Task: estimate the r²SCAN result for ScLiS2 (Pm).
Answer: calculated density 2.69 g/cm3, ΔE vs. competing phases 29 meV/atom and E_coh per atom 4.87 eV per atom

Q: What does r²SCAN+U give for K2CoMnF6 (P4/mmm)?
A: The calculated density is 3.61 g/cm3 and the ΔE vs. competing phases is 2 meV/atom.